Simulation summary

a bilayer of H-WSTe (S-W-Te from the bottom) on H-WSTe (Te-W-S from the bottom) sliding from AbA BcB to AbA CaC stacking, sites lettered from the bottom, anions in capitals by optB86b-vdW (remark: the same calculation in r2SCAN+rVV10 missed its lab check; sensitive to the choice of valence shells) -> width of a shear stacking boundary according to the Frenkel-Kontorova model 3.99 nm
Pt substituting for Ir in amorphous Ir45Ta55, site average by RPBE on r2SCAN geometries (remark: the same calculation in r2SCAN missed its lab check; a learned potential made the glass; only 2 sites gave a value; sites were chosen for an easy hop of the host's atom) -> vacancy-hop activation energy relative to Ir self-diffusion (migration barrier difference minus binding energy) -0.17 eV
GaAs [F-43m], Mn_Ga at the (110) APB, after a lateral shift from the ideal structure, charge state -1 by r2SCAN (VASP) (remark: not checked against measurements; the reference site may not be converged) -> segregation energy at the site closest to the fault plane (negative = bound) 0.476 eV, segregation energy at the lowest-energy site near the fault (negative = bound) -0.088 eV
aqueous reaction HF + H12Si6 (SMILES [SiH2]1[SiH2][SiH2][SiH2][SiH2][SiH2]1) → SiH2F(SiH2SiH2SiH2SiH2SiH3), in pure water, 1 M undissociated molecules, continuum solvation only by ωB97M-V/C-PCM//B3LYP-D4 (remark: checked against only a few measurements) -> reaction Gibbs energy ΔrG at 25 °C -70.9 kJ mol⁻¹
non-crystalline HfO2 carrying 6.7 fluorine atoms per nm² of surface, C atom (bonded to 3 H and Ga; C-Ga 1.99 Å) of intact adsorbed GaMe3, at a coverage of 0.84/nm² by r2SCAN+rVV10 (remark: one small patch, and a learned potential made the glass; the surface is metastable, as it has a lower form) -> C-H bond distance 1.09 angstrom, Δz above the uppermost heavy atom of the adsorbate-free surface -0.7 angstrom
amorphous In-Ga mixed oxide with a molar In-to-Ga ratio of 1:2, O atom (bonded to 4 Ga; 3.39 Å from the defect) at an O vacancy (charge 0; the missing O was bonded to 2 In and 1 Ga; nearest metals Ga at 1.6 Å, In at 1.7 Å, In at 2.7 Å, In at 2.9 Å and Ga at 3.4 Å) by LAK on r2SCAN geometries (remark: such values missed their lab check; a learned potential made the glass) -> ¹⁷O quadrupolar coupling constant C_Q 2.13 MHz
am-Ga2O3, O atom (bonded to 3 Ga; 3.15 Å from the defect) at an O vacancy holding one H (charge +1; as H on metal; the missing O was bonded to 3 Ga; nearest metals Ga at 1.9 Å, Ga at 2.2 Å, Ga at 2.2 Å, Ga at 3.2 Å and Ga at 3.4 Å) by LAK on r2SCAN geometries (remark: such values missed their lab check; a learned potential made the glass) -> ¹⁷O quadrupolar coupling constant C_Q 5.61 MHz
SiC [F-43m], stretched along [100] with all other stress components relaxed to a constant 2 GPa hydrostatic tension, stress and strain in excess of their hydrostatic values by DFT-r2SCAN -> Cauchy stress at 1% tensile strain 3.52 GPa, Cauchy stress at 2.5% tensile strain 8.95 GPa, Cauchy stress at 5% tensile strain 18.3 GPa, Cauchy stress at 7.5% tensile strain 27.9 GPa, Cauchy stress at 10% tensile strain 37.4 GPa, Cauchy stress at 12.5% tensile strain 46.7 GPa
Zn at the Σ9 symmetric tilt grain boundary with [1-10] tilt axis and (221) habit plane in fcc Rh, area per solute atom of 0.87 nm² by DFT-r2SCAN (remark: only its sign was checked against measurements; the host has moments that may be an artifact) -> free-surface minus interface segregation energy per solute atom (Rice-Wang, negative = embrittling), with the solute at its as-cleaved surface site -0.42 eV, change in work of separation per area, solute retained at the site exposed by cleavage -0.08 J m-2
Cl–H bond scission in adsorbed HCl on Mo(321) with a Cl precoverage of 7.2 × 10^14 cm⁻², cell cross-section 1.11 nm^2 by optB88-vdW//rev-vdW-DF2 (remark: the same calculation in rev-vdW-DF2 missed its lab check on clean surfaces' barriers; the saddle has no imaginary mode on a rigid slab; any barrier to entering the layer is left out; the saddle is mainly another motion than the bond's breaking) -> transition-state energy relative to the gas-phase reactant -0.27 eV
second intermediate in the aqueous cleavage of the Ge-O bond of Ge(OH)2F-OSiH3 (a cluster model of SiGe's oxide) by OH⁻, 3 further explicit waters, etchant at 1 mol/L, associative path; at this point: adduct by B3LYP-D4/C-PCM -> r(Ge–O_leaving) 1.793 angstrom
corundum (Al2O3), Cu interstitial defect adjacent to a C dopant on an O site, charge 0, spin 1/2, about C1 symmetry, nucleus: O with 4 Al at 1.92 to 2.07 Å and 1 Cu at 2.05 Å, 2.05 Å from the atom with the most spin by DFT-HSE06 -> ¹⁷O principal hyperfine coupling constant (smallest in magnitude) -29.3 MHz, ¹⁷O HFC principal value Aii (second largest in magnitude) -29.5 MHz, largest-magnitude principal value of the ¹⁷O hyperfine tensor -51.9 MHz, core contribution to the ¹⁷O Fermi contact term 5.41 MHz
amorphous Ga-Zn oxide (Ga:Zn = 2:1), O atom (bonded to 2 Ga and 1 Zn; 1.99 Å from the defect) at interstitial H (charge +1; as a hydroxyl; nearest metals Ga at 2.3 Å, Ga at 2.6 Å, Ga at 2.7 Å, Ga at 3.1 Å and Ga at 3.3 Å) by DFT-r2SCAN (remark: not checked against measurements; a learned potential made the glass; includes a lasting rearrangement of the glass; without the cell's charged background, about 0.2 eV higher per unit of positive charge; with the core hole its sign may differ) -> initial-state chemical shift of the O 1s binding energy from its mean in the defect-free film 0.12 eV, O 1s binding energy shift without final-state effects, relative to the same atom in the absence of the defect 0.33 eV
the gas-phase dissociative ionization e⁻ + Hf(iPr)(NMe2)3 → Hf(NMe2)3 + iPr⁺ + 2 e⁻ by ωB97M-V//ωB97X-D3(BJ) (remark: not checked against measurements) -> 0 K thermochemical threshold energy 10.36 eV
AlN(10-10) with one NH2 on each surface Al atom and one H on each surface N atom, O atom (bonded to Mo; accepting an H bond from N; one of 2 alike) of intact adsorbed MoO2Cl2, at a coverage of 1.08/nm² by PBEsol ΔSCF on r2SCAN+rVV10 geometries (remark: its lab check passed, but had no case like this; less sure, as electrons probably drifted into a level that the hole pulls down) -> EB(O 1s) (adsorbate-free surface E_vac = 0, calibrated to one experimental line) 534.77 eV
inward migration of nitrogen at the Ni/Si-terminated (010) surface of NiSi, with b < a < c, N loading of 1.7 atoms/nm², from the most stable site in the first 2.15 Å beneath the surface to the most stable site 2.15–4.3 Å beneath it by rev-vdW-DF2 (remark: not checked against measurements; a host atom moved far off its site; metastable, as a structure with a displaced host atom lies lower; the saddle leads to a state with a displaced host atom; not the effective barrier, as the route passes a lower minimum that would trap the atom) -> transition-state energy relative to the initial state, excluding zero-point energy 0.85 eV
clean titanium (0001) surface, ordered monolayer of the carboxylic acid C13H26O2 (R-COOH → RCOO* + ½ H2, R = dodecyl), 2-molecule cell, 3.85 molecules/nm² by optB88-vdW on rev-vdW-DF2 geometries (remark: not checked against measurements; r2SCAN+rVV10's magnetism here may be an artefact; noisy by about 0.05 eV) -> work function of the bare surface 4.58 eV
ferroelectric orthorhombic (Pca2_1) ZrO2 with 1.56% uncompensated oxygen vacancies (per O site), (001) film, biaxial strain of 0%, Zr32O63 cell, uniform switching where the spacer layers take over the polar role and vice versa by r2SCAN+rVV10 -> average anion displacement relative to the cations 0.581 angstrom, mean effective charge of an anion over its switching displacement -2.00 e
Si–N bond cleavage in the silicon oxynitride cluster model Si(OSiH3)2(NH2)-NHSiH3 by H2PO4⁻ in aqueous solution, 3 extra explicit H2O, [etchant] = 1 M, associative pathway by r2SCAN-D4/SMD//B3LYP-D4 (remark: this method missed its lab check) -> relative Gibbs energy of the pre-reactive complex (25 °C, separated reactants as zero) 10.0 kJ mol⁻¹, free energy of intermediate 1 (adduct) at 25 °C with respect to the separated reactants -20.5 kJ mol⁻¹, ΔG of TS2 vs. separated reactants (H transfer, 25 °C) 7.4 kJ mol⁻¹, second-intermediate free energy referenced to the free reactants (adduct, 25 °C) 1.0 kJ mol⁻¹, ΔG‡ for Si-N bond cleavage via TS3 measured from the separated reactants at 25 °C 20.6 kJ mol⁻¹, relative Gibbs energy of the post-reaction complex (25 °C, separated reactants as zero) -59.0 kJ mol⁻¹
α-quartz GeO2 [P3121], Cu on Ge's site by DD-RSH-CAM (remark: this charge state isn't settled) -> closest copper–oxygen distance, charge state +5 1.78 angstrom, Cu off-site displacement, q = +5 1.72 angstrom, closest copper–oxygen distance, charge state +4 1.93 angstrom, Cu off-site displacement, q = +4 2.41 angstrom
clean platinum (111) surface, ordered monolayer of the sulfonic acid C4H10O3S (R-SO3H → RSO3* + ½ H2, R = butyl), 1-molecule cell, 3.75 molecules/nm² by optB88-vdW on rev-vdW-DF2 geometries (remark: this kind of calculation missed its lab check; such changes were mostly too negative; noisy by about 0.05 eV) -> work function difference (coated minus uncoated) -0.20 eV
elementary step SiH3N(CH3)2* → SiH2N(CH3)2* + H* on tetragonal WSi2(112) (Si termination) with CO pre-adsorbed at 9.6 per nm², cell cross-section 1.24 nm^2 by rev-vdW-DF2 (remark: this method missed its lab check on clean surfaces' barriers; the layer has a lower arrangement that the search missed; the barrier may be far too high, as the path may not begin at the reactant's lowest pose; the saddle has no imaginary mode on a rigid slab; the surface itself rearranges; counts from the reactant's rearranged layer; the search may have missed a lower arrangement of the layer; may include a further rebuilding of the surface; the layer is metastable; any barrier to entering the layer is left out) -> transition-state energy relative to the gas-phase reactant 0.11 eV
reaction Si2Cl6* → 2 SiCl3* on Si-terminated CoSi2(111) precovered with 1.8 PF3 per nm², cell cross-section 1.12 nm^2 by harmonic transition-state theory on rev-vdW-DF2 (remark: this method missed its lab check on clean surfaces' barriers; a lower path, on which other bonds change too, may exist; only an estimate, as no saddle converged; may be too fast, as any rise to the separated fragments isn't counted) -> log10(kf/s⁻¹) at 200 °C -9.4, log10(kf/s⁻¹) at 300 °C -5.7, log10(kf/s⁻¹) at 400 °C -3.0, log10(reaction probability per collision from the gas) at 300 °C, site blocking by the layer ignored -17.7
cubic GaP, Ga-on-P antisite, charge 0, spin 1, about C3v symmetry, nucleus: Ga with 4 P at 2.35 to 2.36 Å, 6.05 Å from the atom with the most spin, mean of 3 alike by DFT-HSE06 (remark: the ground state is unsure; the isotropic part lacks core polarization) -> A_iso(⁶⁹Ga) 11.4 MHz, axial hyperfine coupling constant b of ⁶⁹Ga (with A∥ = a + 2b) 1.75 MHz